## single Ti atom adsorbed on Cu(110) at a biaxial strain of −1.5%
transition-state theory on r2SCAN+rVV10 results
remark: not checked against measurements; the prefactor is assumed, and may be tenfold off
rate per path of exchange with a surface atom (25 °C): 1.7e+08 s⁻¹
rate per path of exchange with a surface atom (100 °C): 1.2e+09 s⁻¹
rate per path of exchange with a surface atom (250 °C): 1.1e+10 s⁻¹
rate per path of exchange with a surface atom (400 °C): 3.7e+10 s⁻¹